DFT results

* BaSrTi2O6 in Imm2, +2.4% biaxial strain parallel to (010): DFT (PBE) calculated band gap 2.43 eV [experiment: Ba0.5Sr0.5TiO3 (alloy, Pm-3m): optical gap = 3.2 eV (film, spin-coated at 8000 rpm on Si, annealed at 850 C, Tauc plot from reflectance)]
* delta-HAlO2 in Pmn2_1: DFT (PBEsol) calculated band gap 6.03 eV